First-principles data

- PtHfO₄ [Cmmm], initial space group P2/m: MS-PBEl (remark: doubtful: it includes the strain energy of another functional's geometry) energy difference ΔE with respect to the I41md phase -17.35 meV per atom